DFT results

compound & symmetry & system & method & formation enthalpy [eV] \\
\hline
Hf₃Si₃P₈ & No. 5 & neutral phosphorus antisite on the silicon site (4-fold site), 28-atom cell, from the pure elements & DFT (PBEsol) & 0.42 \\